First-principles data

Compound & Symmetry & Case & Method & Remark & Result \\
\hline
(100)-oriented KAgSe surface & P4/nmm & t_film = 4.4 Å & GGA-PBEsol & - & surface energy per unit area 0.35 J/m² \\
YHfSb & - & (100) film, about 8 Å thick (on the ordered crystal's own axes) & r²SCAN & - & DOS within ~0.2 eV of EF 1.075 states/eV per atom \\
TaW5Mo2 & Pbam & neutral W-on-Mo antisite, 32-atom cell, from the pure elements & r2SCAN+SOC & doubtful: it includes the strain energy of another functional's geometry & E_f 0.05 eV \\
TiNb2Mo3 & Cmm2 & (100) surface, 9.5 Å film & HSE & - & calculated band gap Eg 0.00 eV \\
Ti₅RhCo₄ & P4/mmm & - & GGA-PBEsol & - & degree of spin polarisation around EF 6.59 %; VRH shear modulus G 52.74 GPa; polycrystalline Young's modulus (Hill) 144.5 GPa; elastic stiffness constant C11 247.5 GPa; elastic stiffness constant C12 132.9 GPa; elastic stiffness constant C13 166.4 GPa \\
CrB-type scandium monosilicide & - & Bi substituting for Sc, x_Bi = 25% & rMS-RPBEl & - & DOS within ~0.4 eV of EF 0.479 states/eV per atom \\
Nb5VNi2 & P-4m2 & - & GGA-PBEsol & - & bulk modulus 199 GPa \\
fcc elemental iron & - & substitutional Zn, sublattice concentration 1/27 & HSE & doubtful: it includes the strain energy of another functional's geometry & substitution energy E_sub 0.04 eV \\
SrAu₆Si & R3̄m & - & HSE & doubtful: it includes the strain energy of another functional's geometry & E_f -0.26 eV/atom \\
La2ScGe2 & P4/mbm & (100) surface, 14.9 Å film & r²SCAN & - & calculated band gap Eg 0.00 eV \\
HgF2 & Fm-3m & Zn substituting for Hg, 1 in 16 & PET-OMat-S (machine-learned potential) & - & substitution energy E_sub -2.35 eV \\
trisilver arsenate (Ag₃AsO₄) & P1̄ & neutral Ag vacancy (site 1 of 4), 32-atom supercell, referenced to the pure elements & AM05 & doubtful: it includes the strain energy of another functional's geometry & E_f 0.25 eV \\
MgHfPt2SbAs & Fdd2 & - & LDA & doubtful: it includes the strain energy of another functional's geometry & E_f -0.82 eV/atom \\
(100)-oriented Pd₂CuAl surface & I4/mmm & t_film = 12.0 Å & WC & doubtful: it includes the strain energy of another functional's geometry & surface energy per unit area 1.80 J/m² \\
ScAsTe & P4/nmm & - & GGA-PBEsol & without LO-TO splitting & ω_max(Γ) 232 cm⁻¹ \\
V2Sn3Se10 & C2/m & sheet, 2 layers & HSE12s & - & calculated band gap Eg 0.00 eV \\